{"formula": "MoSi2(10-11) surface reaction HCN* → CH* + N* (hexagonal crystal structure, Si-terminated slab)", "xc": "harmonic transition-state theory on RPBE//rev-vdW-DF2", "remark": "a much lower path may exist", "log₁₀ of the forward rate constant kf (s⁻¹) at 200 °C": -2.7, "log₁₀ of the forward rate constant kf (s⁻¹) at 300 °C": 0.2, "log₁₀ of the forward rate constant kf (s⁻¹) at 400 °C": 2.2, "log10(k_rev/s⁻¹) at 300 °C, per site at unit coverages": -0.2, "log10 of the reactive sticking probability at 300 °C": -7.8}
{"formula": "elementary step TaI4* + * → TaI3* + I* on Al3Ta(110) with Al termination", "xc": "harmonic transition-state theory on RPBE//rev-vdW-DF2", "log₁₀ of the forward rate constant kf (s⁻¹) at 200 °C": 11.4, "log₁₀ of the forward rate constant kf (s⁻¹) at 300 °C": 11.6, "log₁₀ of the forward rate constant kf (s⁻¹) at 400 °C": 11.7, "log10(k_rev/s⁻¹) at 300 °C, per site at unit coverages": 5.8}